Calculated properties

formula, system, method, remark, ¹⁷O quadrupolar coupling constant C_Q [MHz]
amorphous InGaZnO4 of low density (5.24 g/cm³), "O atom (bonded to 1 In and 3 Zn; 3.56 Å from the defect) at an O vacancy (charge +2; the missing O was bonded to 1 In, 1 Ga and 1 Zn; nearest metals In at 2.3 Å, Zn at 2.4 Å, Ga at 2.8 Å, In at 3.1 Å and Ga at 3.4 Å)", LAK on r2SCAN geometries, such values missed their lab check; a learned potential made the glass, 3.19